{"formula": "CaMgIn", "sg": "Pnma, orthorhombic", "case": "(100) surface, 7.7-Å-thick slab", "xc": "HSE06", "electronic density of states near the Fermi level (within about 0.2 eV) [states/eV per atom]": 0.471}
{"formula": "Rh₃Co₇", "sg": "P6̄m2, hexagonal", "case": "Rh-site Ni (Ni_Rh) (site 1 of 2), 16.7% Ni doping", "xc": "LDA (VWN)", "electronic density of states near the Fermi level (within about 0.4 eV) [states/eV per atom]": 1.241, "spin polarization near the Fermi level [%]": -14.06, "total spin moment per cell [Bohr magnetons]": 25.98, "largest local spin magnetic moment μ_spin [Bohr magnetons]": 1.716}